Simulation summary

[PBEsol ΔSCF on r²SCAN+rVV10 geometries] OH-terminated amorphous HfO₂ (6.7 OH nm⁻²), Ta atom (in Cl4Ta; bonded to 4 Cl, and to 2 O of the surface) of the adsorbed product of the step O-H* + TaCl5 → O-TaCl4* + HCl, coverage 0.84 per nm² (remark: not checked against measurements; one small patch, and a learned potential made the glass; the product may have lower forms; less sure for a transition metal in a compound): E_B(Ta 4f7/2) − E_B(Ta 4f7/2 of Ta bonded to 5 Cl in gas-phase TaCl₅) = -2.69 eV